DFT results

At the harmonic transition-state theory on RPBE//rev-vdW-DF2 level, the reaction Ir(cod)(Cp)* → Ir(cyclo[CCHCHCHCH])(cod)* + H* on Ir(211) precovered with 7.7 O per nm² (1.82 nm² cell, cod: 1,5-cyclooctadiene) (remark: the barrier may be too low, as DFT didn't follow the whole path; may be too fast, as any rise to the separated fragments isn't counted) shows a log10 of the forward rate constant in s⁻¹ (200 °C) of 4.0, a log10 of the forward rate constant in s⁻¹ (300 °C) of 5.5 and a log10 of the forward rate constant in s⁻¹ (400 °C) of 6.5.
According to harmonic transition-state theory on optB88-vdW//rev-vdW-DF2, the reaction CH3CH(CH2)OH* → CH3C(CH2)OH* + H* on W(110) (remark: the same calculation in rev-vdW-DF2 missed its lab check on barriers) has a log10 of the forward rate constant in s⁻¹ (200 °C) of 9.7, a log10 of the forward rate constant in s⁻¹ (300 °C) of 10.1, a log10 of the forward rate constant in s⁻¹ (400 °C) of 10.4 and a log10 of the backward rate constant in s⁻¹ (300 °C, per site at unit coverages) of 4.5.
According to harmonic transition-state theory on r²SCAN+rVV10//rev-vdW-DF2, the reaction Rh(acac)(cod)* → Rh(CH3C(O)CHC(CH2)O)(cod)* + H* on Rh(111) precovered with 11.4 Al per nm² (1.57 nm² cell, acac: acetylacetonate, cod: 1,5-cyclooctadiene) (remark: the same calculation in rev-vdW-DF2 missed its lab check on clean surfaces' barriers; a bond is so stretched that an adsorbate may be little more than its pieces; the layer has a lower arrangement that the search missed; the surface itself rearranges; the search may have missed a lower arrangement of the layer; the slab's lower magnetic state isn't used; may be too fast, as any rise to the separated fragments isn't counted) has a log10 of the forward rate constant in s⁻¹ (200 °C) of 0.5, a log10 of the forward rate constant in s⁻¹ (300 °C) of 2.6 and a log10 of the forward rate constant in s⁻¹ (400 °C) of 4.1.
According to harmonic transition-state theory on rev-vdW-DF2, the reaction Mo(N(CH3)2)4(NH2)* + H* → Mo(N(CH3)2)3(NH2)* + HN(CH3)2* on Mo/N-terminated β-Mo2N(001) (remark: this method missed its lab check on barriers) has a log10 of the forward rate constant in s⁻¹ (200 °C, per site at unit coverages) of 1.2, a log10 of the forward rate constant in s⁻¹ (300 °C, per site at unit coverages) of 3.3, a log10 of the forward rate constant in s⁻¹ (400 °C, per site at unit coverages) of 4.8 and a log10 of the backward rate constant in s⁻¹ (300 °C, per site at unit coverages) of -4.6.
According to harmonic transition-state theory on r²SCAN+rVV10//rev-vdW-DF2, the reaction Co(EtCp)2* → Co(cyclo[C(CHCH3)CHCHCHCH])(EtCp)* + H* on Si-terminated CoSi2(111) precovered with 8.1 H per nm² (1.49 nm² cell) (remark: the same calculation in rev-vdW-DF2 missed its lab check on clean surfaces' barriers; the layer has a lower arrangement that the search missed; may be too fast, as any rise to the separated fragments isn't counted) has a log10 of the forward rate constant in s⁻¹ (200 °C) of 1.2, a log10 of the forward rate constant in s⁻¹ (300 °C) of 3.3 and a log10 of the forward rate constant in s⁻¹ (400 °C) of 4.7.
According to harmonic transition-state theory on r²SCAN+rVV10//rev-vdW-DF2, the elementary step Ru(cymene)(chd)(ads) → Ru(cyclo[C(CH(CH2)(CH3))CHCHC(CH3)CHCH])(chd)(ads) + H(ads) on Ru(10-15) at a NH precoverage of 5.9 nm⁻² (1.69 nm² cell, chd: 1,3-cyclohexadiene, cymene: p-cymene) (remark: the same calculation in rev-vdW-DF2 missed its lab check on clean surfaces' barriers; the layer rearranges into a higher form than its reference, and a lower one may exist; an adsorbate's ring lies on the surface, and has nearly left its metal; an adsorbed state may be short-lived; the search may have missed a lower arrangement of the layer; a lower path, on which other bonds change too, may exist; may be too fast, as any rise to the separated fragments isn't counted) has a log10 of the forward rate constant in s⁻¹ (200 °C) of 3.5, a log10 of the forward rate constant in s⁻¹ (300 °C) of 5.0 and a log10 of the forward rate constant in s⁻¹ (400 °C) of 6.1.
According to harmonic transition-state theory on rev-vdW-DF2, *CHCHCHCHCHC → *CHCCHCHCHC + *H over Pt(111) (remark: this method missed its lab check on barriers) has a log10 of the forward rate constant in s⁻¹ (200 °C) of 5.7, a log10 of the forward rate constant in s⁻¹ (300 °C) of 7.2, a log10 of the forward rate constant in s⁻¹ (400 °C) of 8.3 and a log10 of the backward rate constant in s⁻¹ (300 °C, per site at unit coverages) of 4.1.
According to harmonic transition-state theory on RPBE//rev-vdW-DF2, the reaction ZrF* + H* → Zr* + HF* on Si-terminated ZrSi2(021) (axes c < a < b) (remark: the saddle is only one stage's, and another may be higher; DFT didn't follow the whole path) has a log10 of the forward rate constant in s⁻¹ (200 °C, per site at unit coverages) of -14.5, a log10 of the forward rate constant in s⁻¹ (300 °C, per site at unit coverages) of -9.6, a log10 of the forward rate constant in s⁻¹ (400 °C, per site at unit coverages) of -6.2 and a log10 of the backward rate constant in s⁻¹ (300 °C, per site at unit coverages) of 13.1.